Calculated properties

Calculations on a (110)-oriented surface of Ti₃GeC [Cmcm, orthorhombic] (t_film = 12.1 Å) with vdW-DF2 yield a work function of 3.92 eV.
Experiment gives TaN (phase not stated) a work function of 4.3 eV (film, approximate, gate metal). Calculations on a (101̄0)-oriented surface of epsilon-TaN [P6̄2m, hexagonal] (t_film = 7.5 Å) with r²SCAN yield a work function of 4.49 eV.
With MVS, we obtain for a (100) film of VCo4Ga3 (about 8 Å thick ({110} on the underlying cubic axes)) (remark: doubtful) a work function of 4.75 eV.
Calculations on a (100)-oriented surface of Ba-Pt-Zn compound BaPt₂Zn₂ [I4/mmm, tetragonal] (t_film = 6.5 Å) with r2SCAN+SOC (remark: doubtful) yield a work function of 3.55 eV.
With r2SCAN+D3(BJ), we obtain for the (100) surface of YPdBC [P4/nmm] (9.3 Å film) a work function of 3.61 eV.
Calculations on a (110)-oriented surface of Rh-Sn compound RhSn₄ [Ccce, orthorhombic] (t_film = 11.1 Å) with HSE06 yield a work function of 4.25 eV.
Calculations on a (001)-oriented surface of Ba₂VO₄ (barium vanadium oxide) [I4/mmm, tetragonal] (t_film = 19.9 Å) with PBEsol yield a work function of 1.18 eV.
With r²SCAN, we obtain for a (101)-oriented surface of Hf-Ti-Zn compound HfTi₂Zn₃ [P4/mmm, tetragonal] (t_film = 12.0 Å) a work function of 3.89 eV.
Calculations on a (010) film of Au-Zn-Al compound Au₂Zn₂Al (approximately 14 Å thick, indexed in the unit cell of the ordered structure) with SG4 yield a work function of 4.33 eV.
Experiment gives MoSi2 (I4/mmm) a work function of 4.73 eV. With LDA, we obtain for a (001)-oriented surface of MoSi₂ (molybdenum silicide) [Pnma, orthorhombic] (t_film = 4.2 Å) a work function of 4.15 eV.
Calculations on a (101) film of Nb-Co compound Nb₂Co (~10 Å thick, outermost Co replaced by Ni) with r²SCAN yield a work function of 4.06 eV.
With r²SCAN, we obtain for a sheet of NbTe₂ (niobium telluride) a work function of 5.15 eV.
Calculations on a (010) film of La₂AgSi (lanthanum silver silicide) (thickness: approx. 9 Å, indexing: ordered cell, substitution: Au for outermost Ag) with r²SCAN yield a work function of 2.81 eV.
With r2SCAN+SOC, we obtain for a (100)-oriented surface of Pd₂CaGeSi [I4mm, tetragonal] (t_film = 8.4 Å) a work function of 4.09 eV.
Calculations on the (001) surface of Ta6Mo5Co [Immm] (13.5 Å film) with WC yield a work function of 4.46 eV.
Calculations on a (010)-oriented surface of W-Mo-Cr compound W₄Mo₄Cr [Fmmm, orthorhombic] (t_film = 18.7 Å) with SG4 yield a work function of 4.27 eV.
With LDA, we obtain for a (110)-oriented surface of Mg-Ni-Cu compound Mg₂NiCu [Fm3̄m, cubic] (t_film = 8.7 Å) a work function of 3.55 eV.
Calculations on a (11-20) film of Zr₃O (zirconium oxide) (thickness t ≈ 11 Å) with HSE06 yield a work function of 3.30 eV.
With PBEsol, we obtain for a (112̄0)-oriented surface of SrCuGe (strontium copper germanide) [P6₃/mmc, hexagonal] (t_film = 8.3 Å) a work function of 3.55 eV.
Calculations on a (100) film of Pd-Pb compound PdPb₂ (~14 Å thick, outermost Pb replaced by Sn) with HSE06 yield a work function of 4.28 eV.
With PBEsol, we obtain for a (110)-oriented surface of Mg-Y-Sc compound MgY₂Sc [P4mm, tetragonal] (t_film = 12.4 Å) a work function of 3.22 eV.
Calculations on the (100) surface of W4Mo [I4/m] (10.6 Å film) with MS-B86bl yield a work function of 4.14 eV.
With HSE06, we obtain for a (101̄0)-oriented surface of Sc-Ru-In compound ScRuIn [P6̄2m, hexagonal] (t_film = 10.9 Å) a work function of 4.17 eV.
With HSE06, we obtain for a (101̄1)-oriented surface of Pt-Sn compound Pt₂Sn₃ [R3̄c, rhombohedral] (t_film = 5.6 Å) a work function of 4.58 eV.
Calculations on the (10-10) surface of RhPt2Ga2 [P-3m1] (10.7 Å film) with r²SCAN yield a work function of 4.68 eV.
With PBEsol, we obtain for a (101)-oriented surface of TlInF₃ (thallium indium fluoride) [I4/mmm, tetragonal] (t_film = 12.7 Å) (remark: doubtful) a work function of 4.43 eV.
Calculations on Bi_Se (site 2 of 3) in a sheet of PdSe₆I₂ (1 of 24 replaced) with LDA (remark: doubtful: a missing or small moment may come from starting with too little spin, or none) yield a work function of 4.89 eV.
Calculations on a (100)-oriented surface of PtCaSiGe₂ [I4mm, tetragonal] (t_film = 4.4 Å) with PBEsol yield a work function of 4.39 eV.
With HSE06, we obtain for the (001) surface of LaSn [Cmcm] (6.6 Å film) a work function of 3.05 eV.
Calculations on the (110) surface of Ir4Rh5 [I4/mmm] (11.4 Å film) with MS1 yield a work function of 5.47 eV.
With GAM, we obtain for a (100)-oriented surface of Pt-Ni compound Pt₈Ni [I4/mmm, tetragonal] (t_film = 4.1 Å) (remark: doubtful) a work function of 5.08 eV.
Calculations on I substituting for Se (site 3 of 3) in a sheet of VPtSe3Te (16.7% I) with PBEsol yield a work function of 4.82 eV.